Calculated properties

| crystal | case | theory | remark | adsorption energy (against half a free B2H6 molecule) [eV] |
|---|---|---|---|---|
| BH<sub>3</sub> on the Si(100)-(2×1):Cl surface, one Cl on every dimer atom | coverage 0.85 per nm², intact | HSE06-D3//r2SCAN+rVV10 | not checked against measurements; at best metastable, as a reacted form is lower in r2SCAN+rVV10 | 0.74 |